We ran DFT (PBEsol) on ordered In0.4Al0.6P [C2, #5] and found that its lattice constant a is 12.56 Å, its lattice constant b is 5.629 Å, its lattice constant c is 8.881 Å, its density is 3.477 g/cm³, its mean distance to the nearest neighbour is 2.401 Å and its β of the conventional cell is 134.9 °.
We ran HISS on Gd2Nb2PO7 [P1, #1] (closely spaced impurity pair) and found that its theoretical widest gap near the Fermi level is 2.217 eV, its theoretical gap between filled and empty levels is 2.217 eV, its net spin moment of the cell is 28 μB and its largest spin moment on one atom is 6.947 μB.
We ran DFT (PBEsol) on a neutral In-on-Ru antisite defect in RuIn2 [P4/mmm, #123] (supercell of 24 atoms) and found that its density of states within about 0.4 eV of the Fermi level is 0.443 states/eV per atom.
When a Sc-on-Y substitution in Y2MnIr4Si3 [P-4m2, #115] (substituted fraction x = 1/8) is calculated with r2SCAN meta-GGA (remark: not the ground state), the substitution energy is 0.57 eV.
We ran PET-MAD-S 1.6 (machine-learned potential) on the (110) surface of Zr2AgIn [P4/mmm] (8.8 Å film) and found that its surface energy is 1.47 J/m².
We ran mTASK on ordered AlP0.2Sb0.8 [I-4, #82] (remark: doubtful) and found that its mean electron mass is 0.33 electron masses.
We ran r2SCAN+rVV10 on Ti3Fe2Pd [P4/mmm, #123] and found that its energy of formation is -0.33 eV per atom.
When a (10-10)-oriented Mg2Ga surface [P-62m, #189] (4.7 Å thick film) is calculated with DFT (PBEsol), the surface energy is 0.80 J/m².
When a neutral Mo vacancy in WTiMo2S8 [Imm2] (24-atom cell) is calculated with r2SCAN+D3(BJ) (remark: doubtful: the cell, or its vacuum, may be too small for this result), the mean outward shift of the defect site's first shell of neighbours is 0.082 Å and the largest shift of a host atom is 0.598 Å.
We ran r2SCAN meta-GGA on Sb substituting for Ti in D022 TiAl3 [I4/mmm] (20% Sb) and found that its lattice constant a is 3.945 Å, its lattice constant c is 8.370 Å, its mean distance from the doped site to its 12 nearest neighbours is 2.938 Å and its change in volume per atom is 4.038 %.
When Fe11Ni2Co2Pt [P4/mmm, #123] (intermediate pair) is calculated with HSE06 hybrid DFT, the density of states within about 0.4 eV of the Fermi level is 0.265 states/eV per atom, the spin polarisation near the Fermi level is -9.66 %, the net spin moment of the cell is 39.75 μB and the largest spin moment on one atom is 3.299 μB.
When a (100)-oriented LaPdZnGe2 surface [I-4m2, #119] (6.3 Å thick film) is calculated with HSE06 hybrid DFT (remark: doubtful: the cell's symmetry or starting geometry may have kept it from a lower structure), the work function is 4.04 eV.
When Co substituting for Rh in Rh2ZnGe [P4/mmm] (1 in 16) is calculated with DFT (PBEsol), the substitution energy is 0.86 eV.
We ran r2SCAN meta-GGA on a (001)-oriented Ta5Nb6Pd surface [Immm, #71] (20.6 Å thick film) and found that its surface energy is 2.66 J/m².
When Rh4NiPdZn6 [I4/mmm, #139] is calculated with r2SCAN meta-GGA, the density of states within about 0.4 eV of the Fermi level is 0.522 states/eV per atom and the energy of mixing from Rh2PdZn3 and Rh2NiZn3 in the P4/mmm structure is 10.90 meV/atom.
We ran r2SCAN+D3(BJ)-ATM on a (10-10)-oriented K2AlF6 surface [P-3m1, #164] (9.7 Å thick film) and found that its surface energy is 0.35 J/m².
We ran HSE06 hybrid DFT on a (110) film of FeIr4Zn (about 8 Å thick, with Mn for the outermost Fe) and found that its net moment is 0.50 μB per atom.
We ran DFT-LDA on Fe substituting for Cu (site 1 of 4) in Mg3ZrCu8 [P3m1] (1 in 24) and found that its density of states within about 0.4 eV of the Fermi level is 0.500 states/eV per atom, its spin polarisation near the Fermi level is -11.92 %, its net spin moment of the cell is 2.758 μB and its largest spin moment on one atom is 2.401 μB.
When a Zn-on-Fe substitution in Cs4Fe2O5 [C2/c, #15] (substituted fraction x = 1/8) is calculated with HSE06 hybrid DFT (remark: not the ground state; doubtful: it includes the strain energy of another functional's geometry), the substitution energy is 2.09 eV.
We ran r2SCAN+SOC on a (100)-oriented Nb2WSi2 surface [P4/mbm, #127] (6.6 Å thick film) and found that its ionization potential is 4.39 eV.
We ran r2SCAN meta-GGA on the (111) surface of Y2FeGa6 [Fm-3m] (19.8 Å film) (remark: doubtful) and found that its surface energy is 1.07 J/m².
We ran r2SCAN+SOC on a Cd-on-Ga substitution in Ca3GaO [Pm-3m, #221] (substituted fraction x = 1/8) (remark: doubtful) and found that its substitution energy is 0.63 eV.
When a Mo-on-Mn substitution in Heusler MnFe2Al (substituted fraction x = 1/8) is calculated with SevenNet-l3i5 (machine-learned potential) (remark: not the ground state), the substitution energy is -0.22 eV.
When a (11-20) thin film of YTlGeBr6 (~14 Å thick, indexed on the ordered crystal's axes, outermost Br replaced by Cl) is calculated with HSE06 hybrid DFT, the theoretical band gap is 4.16 eV.
When a (100)-oriented Fe4Pt2Pd3 surface [C2/m, #12] (4.0 Å thick film) is calculated with PET-OMat-S (machine-learned potential), the surface energy is 1.95 J/m².
When NbMo2 [I4/mmm] is calculated with BLYP, the density of states within about 0.2 eV of the Fermi level is 0.521 states/eV per atom and the mean Fermi velocity is 7.513 10⁵ m/s.
When CoSeBr [Pmmn, #59] is calculated with rVV10, the energy of formation is -0.44 eV per atom.
We ran SCAN on Ba4SbTe2Br [I4/mmm, #139] (remark: doubtful: it includes the strain energy of another functional's geometry) and found that its energy of formation is -1.92 eV per atom.
We ran r2SCAN meta-GGA on Rh3CoNi12 [P4/mmm, #123] and found that its lattice constant a is 3.579 Å and its lattice constant c is 14.14 Å.
We ran PBEsol+DMFT on a Ga-on-Co substitution (next to 4 Al and 4 Hf) in HfCo3Al2 [P-3m1, #164] (substituted fraction x = 1/18) and found that its largest lasting moment of a d shell in the paramagnet is 0.374 μB and its largest instantaneous moment of a d shell is 1.415 μB.
We ran SG4 on PdPtIn2F12 [C2/m, #12] (remark: doubtful: it includes the strain energy of another functional's geometry) and found that its energy of mixing from PtInF6 and PdInF6 in the C2/m structure is -18.79 meV/atom.
When As substituting for P (7-fold site) in Sc3P2 [Pnma] (1 in 16) is calculated with HSE06 hybrid DFT, the density of states within about 0.4 eV of the Fermi level is 0.471 states/eV per atom.